PET-OMat-S (machine-learned potential) predicts that ordered Ba0.5Sr0.5Au5 (P6/mmm) (remark: doubtful: the cell and its end members may not have kept one structure) has a ΔE_mix vs. P6/mmm BaAu5 and P6/mmm SrAu5 of 1.525 meV per atom.